r2SCAN, from the Fermi surface predicts that orthorhombic B$_2$CN [Amm2] has a mean plasma frequency of 4.93 eV.
r2SCAN, from the Fermi surface predicts that tetragonal TiNbC$_2$ [I4$_1$/amd] has a mean plasma frequency of 5.50 eV.
r2SCAN, from the Fermi surface gives BaNb3O6 [P-62m] a mean plasma frequency of 1.94 eV.
r2SCAN, from the Fermi surface predicts that inverse perovskite Ti$_3$InN has a mean plasma frequency of 1.00 eV.
r2SCAN, from the Fermi surface gives tetragonal Ta$_2$WRe [P4/nmm] a mean plasma frequency of 5.57 eV.
r2SCAN, from the Fermi surface gives cubic Ag$_4$CdSn [F-43m] a mean plasma frequency of 5.77 eV.
r2SCAN, from the Fermi surface predicts that rhombohedral In$_3$SnO$_6$ [R-3] has a mean plasma frequency of 3.58 eV.
r2SCAN+rVV10, from the Fermi surface gives Sr14Ge11N6 [Pmmn] a mean plasma frequency of 2.11 eV.